{"compound": "AlN", "system": "O_N-V_Al pair, charge -1, spin 1/2, about C1 symmetry", "method": "DD-PBE0 on HSE06 geometries", "total spin population on the Al atoms [electrons]": 0.01, "total spin population on the N atoms [electrons]": 0.99, "total spin population on the O atoms [electrons]": 0.00}
{"compound": "α-Al2O3", "system": "C_O-H_i pair, charge 0, spin 1/2, about C1 symmetry", "method": "PBEsol on HSE06 geometries", "total spin population on the Al atoms [electrons]": 0.10, "total spin population on the C atoms [electrons]": 0.61, "total spin population on the H atoms [electrons]": 0.06, "total spin population on the O atoms [electrons]": 0.23}